[PBE+D3] AsP, free-standing 2D crystal, -1.5% biaxial strain in its plane: electron affinity (EA) = 3.99 eV
[PBEsol] antimony trisulfide, free-standing 2D crystal, -1% biaxial strain in its plane: electron affinity (EA) = 5.00 eV
[PBEsol] platinum diselenide, free-standing 2D crystal, +0.75% biaxial strain in its plane: electron affinity (EA) = 4.38 eV
[PBEsol] ZrSeTe, free-standing 2D crystal (remark: doubtful): electron affinity (EA) = 5.22 eV
[PBEsol] Ga2ScLi3S6, free-standing 2D crystal, on the lattice of Li3AlGa2S6: electron affinity (EA) = 4.40 eV
[rSCAN] arsenic triselenide, free-standing 2D crystal, on the lattice of Sb2Se3: electron affinity (EA) = 5.28 eV
[PBEsol] ordered ReSe1.5S0.5, free-standing 2D crystal (remark: doubtful): electron affinity (EA) = 3.94 eV
[PBEsol] gallium selenide, free-standing 2D crystal: electron affinity (EA) = 3.74 eV
[LDA] cadmium iodide, free-standing 2D crystal: electron affinity (EA) = 4.03 eV
[LDA] Bi2SSeTe, free-standing 2D crystal (remark: doubtful): electron affinity (EA) = 5.19 eV
[PW91] GaHO2, free-standing 2D crystal: electron affinity (EA) = 3.04 eV
[HSE06@PBE] bismuth phosphide, free-standing 2D crystal (remark: doubtful: the step to a band edge, which was taken from another method's bands, may not hold here): electron affinity (EA) = 3.56 eV
[PBE] ordered In0.5Ga0.5S, free-standing 2D crystal, on the lattice of InGaSe2 (remark: doubtful): electron affinity (EA) = 5.10 eV
[HSE06@PBE] ordered In0.375Ga0.625Se, free-standing 2D crystal (remark: doubtful): electron affinity (EA) = 3.48 eV
[PBE] WS2, sheet: electron affinity (EA) = 3.90 eV
[PBE] Al2BN3, free-standing 2D crystal, +1% biaxial strain in its plane: electron affinity (EA) = 2.17 eV
[PBEsol+D3(BJ)] gallium(II) sulfide, free-standing 2D crystal: electron affinity (EA) = 3.74 eV
[r2SCAN+D3(BJ)] antimony selenide, free-standing 2D crystal: electron affinity (EA) = 4.75 eV
[optB88-vdW] WSSe, sheet (remark: doubtful): electron affinity (EA) = 3.56 eV
[HSE06] CdPbBr4, free-standing 2D crystal, +1% biaxial strain in its plane: electron affinity (EA) = 3.37 eV
[HSE06@PBE] Al6Se5S, sheet: electron affinity (EA) = 3.62 eV
[HSE06] MoSeTe, sheet (remark: doubtful): electron affinity (EA) = 4.12 eV
[PBE+D3(BJ)] GaTe, sheet: electron affinity (EA) = 3.80 eV
[r2SCAN+rVV10] Pb3CaI8, free-standing 2D crystal, +1.5% biaxial strain in its plane: electron affinity (EA) = 3.61 eV
[PBE] BaGeO2, sheet, on the lattice of PbGeO2: electron affinity (EA) = 0.95 eV
[LDA] ordered W0.5Mo0.5Te2, free-standing 2D crystal, +1.6% biaxial strain in its plane: electron affinity (EA) = 4.03 eV
[WC] ScBi3Se3Te3, free-standing 2D crystal (remark: doubtful): electron affinity (EA) = 5.11 eV
[HSE06@PBE] BiSb3Se3Te3, free-standing 2D crystal, +1% uniaxial strain in its plane, at right angles to a shortest lattice vector (remark: doubtful): electron affinity (EA) = 4.50 eV
[PBE] PtNiO4, free-standing 2D crystal: electron affinity (EA) = 6.74 eV
[r2SCAN] As6SSe4Te4, free-standing 2D crystal, on the lattice of Sb6SSe4Te4 (remark: doubtful: a control may not isolate what it is meant to, or may not be quite as described): electron affinity (EA) = 4.48 eV
[LDA] ordered Zr0.5Ti0.5SnS4, free-standing 2D crystal: electron affinity (EA) = 6.59 eV
[HSE06@PBE] ordered ZrS0.25Se1.75, free-standing 2D crystal, +3% biaxial strain in its plane: electron affinity (EA) = 4.60 eV